Calculated properties

With SCAN, we obtain for SnGeSi2O8 (Pmmm) a reciprocal of the direction-averaged inverse hole effective mass of 1.438 m0.

With GFN1-xTB (tight binding), we obtain for SnSi4C5 (I-4m2) (+5.4% shear deformation between [100] and [001]) a reciprocal of the direction-averaged inverse hole effective mass of 0.933 m0, a total energy per atom referenced to zero strain of 15.10 meV per atom and a shearing stress (τ) of 7.707 GPa.

With r²SCAN+rVV10, we obtain for indium gallium aluminum oxide (InGaAl2O6) (Cm) a reciprocal of the direction-averaged inverse hole effective mass of 4.996 m0.

With GGA-PBEsol, we obtain for GeSiO4 (Ima2) (at 3 GPa) (remark: doubtful) a reciprocal of the direction-averaged inverse hole effective mass of 2.041 m0.

With SCAN, we obtain for SnGeO4 (Pnc2) (remark: doubtful) a reciprocal of the direction-averaged inverse hole effective mass of 2.078 m0.

Calculations on 6H-silicon carbide (P63mc) (uniaxial strain ∥ [0001]: +1.5%) with GGA-PBEsol yield a reciprocal of the direction-averaged inverse hole effective mass of 0.696 m0. Experimentally, SiC (6H, P63mc) has a hole mass of 1 m_e (p-type, Hall measurements).

With DFT-LDA, we obtain for GaAlN2 (P3m1) (+2.4% biaxial strain in the (0001) plane) a reciprocal of the direction-averaged inverse hole effective mass of 0.589 m0, a total energy per atom referenced to zero strain of 16.66 meV per atom and an average of the two in-plane principal stresses (tension taken as positive) of 9.986 GPa.

Calculations on potassium lithium lutetium chloride (K2LiLuCl6) (R-3m) with r²SCAN+rVV10 yield a reciprocal of the direction-averaged inverse hole effective mass of 1.604 m0.

Calculations on rubidium silver oxide (RbAgO) (I4/mmm) (fixed CsAgO cell) with r²SCAN (remark: doubtful) yield a reciprocal of the direction-averaged inverse hole effective mass of 4.590 m0.

With GGA-PBEsol, we obtain for Ga3Al2Sb5 (R3m) a reciprocal of the direction-averaged inverse hole effective mass of 0.065 m0.

Calculations on ZrTiO4 (P4/nbm) with GGA-PBEsol (remark: doubtful) yield a reciprocal of the direction-averaged inverse hole effective mass of 2.838 m0.

With DFT-LDA, we obtain for gallium aluminum phosphide (GaAl2P3) (P3m1) (-2.4% biaxial (0001) strain at constant perpendicular cell length) a reciprocal of the direction-averaged inverse hole effective mass of 0.297 m0, a total energy per atom referenced to zero strain of 16.79 meV per atom and an average of the two in-plane principal stresses (tension taken as positive) of -5.914 GPa.

Calculations on PbSi2N4 (I-42d) with GGA-PBE (remark: doubtful) yield a reciprocal of the direction-averaged inverse hole effective mass of 2.315 m0.

With revPBE+D3(BJ), we obtain for SD-Li2PNO2 (+3% biaxial (010) strain at constant perpendicular cell length) (remark: doubtful) a reciprocal of the direction-averaged inverse hole effective mass of 5.545 m0.

Calculations on Ge2SbScTe5 (P3m1) with rev-vdW-DF2 yield a reciprocal of the direction-averaged inverse hole effective mass of 0.128 m0.

With GFN1-xTB (tight binding), we obtain for titanium dioxide(B) (uniaxial strain ∥ [001]: +3.6%) (remark: doubtful) a reciprocal of the direction-averaged inverse hole effective mass of 3.446 m0. Measurements on unstrained TiO2 (anatase, I41/amd) find a hole mass of 0.8 m_e (298 K).

With PW91, we obtain for NaScSn2O6 (I-42m) a reciprocal of the direction-averaged inverse hole effective mass of 1.008 m0.

Calculations on WMoTe4 (P-6m2) with r²SCAN+rVV10 (remark: doubtful) yield a reciprocal of the direction-averaged inverse hole effective mass of 0.532 m0.

With r²SCAN, we obtain for In3AlP3As (P3m1) (uniaxial strain ∥ [0001]: -0.75%) a reciprocal of the direction-averaged inverse hole effective mass of 0.225 m0, a total energy per atom referenced to zero strain of 0.580 meV per atom and a σ (uniaxial, tension positive) of -0.971 GPa.

Calculations on gallium aluminum oxide (GaAlO3) (Cm) (+2.4% shear deformation between [001] and [010]) with DFT-LDA yield a reciprocal of the direction-averaged inverse hole effective mass of 3.267 m0.

With SCAN, we obtain for B2NP (P3m1) a reciprocal of the direction-averaged inverse hole effective mass of 0.313 m0.

Calculations on Cd3MgSn2O8 (Pm) with GGA-PBEsol (remark: doubtful) yield a reciprocal of the direction-averaged inverse hole effective mass of 2.842 m0.

Calculations on Ga3AlP3As (R3m) (-4.5% biaxial strain in the (11-20) plane) with GGA-PBEsol yield a reciprocal of the direction-averaged inverse hole effective mass of 0.260 m0, a total energy per atom referenced to zero strain of 47.97 meV per atom and an average of the two in-plane principal stresses (tension taken as positive) of -8.293 GPa.

Calculations on Pb4CdSeTe4 (R3m) with rev-vdW-DF2 yield a reciprocal of the direction-averaged inverse hole effective mass of 0.261 m0.

With GGA-PBE, we obtain for GeSi4C5 (I-4) a reciprocal of the direction-averaged inverse hole effective mass of 0.471 m0.

Calculations on LiNbO3 (lithium niobate) (P21/c) with GGA-PBEsol (remark: doubtful) yield a reciprocal of the direction-averaged inverse hole effective mass of 3.506 m0.

With mBJ, we obtain for Cu2In2S3Se (C2) a reciprocal of the direction-averaged inverse hole effective mass of 0.473 m0.

With DFT-LDA, we obtain for ScTaO4 (scandium tantalate) (P21) (fixed YTaO4 cell) (remark: doubtful) a reciprocal of the direction-averaged inverse hole effective mass of 3.040 m0.

With PBE+D3(BJ), we obtain for TeSe5 (C2) (remark: doubtful: the gap is so narrow that the bands may be inverted) a reciprocal of the direction-averaged inverse hole effective mass of 0.178 m0.

With GGA-PBEsol, we obtain for SnGeSi6O16 (C2) (+2% biaxial strain in the (010) plane) (remark: doubtful) a reciprocal of the direction-averaged inverse hole effective mass of 3.191 m0.

With DFT-LDA, we obtain for KBaPbNbO6 (F-43m) (remark: doubtful) a reciprocal of the direction-averaged inverse hole effective mass of 1.412 m0.

With PBE+U, we obtain for NaBiTi2O6 (sodium bismuth titanate) (P4/mmm) (remark: doubtful) a reciprocal of the direction-averaged inverse hole effective mass of 1.496 m0.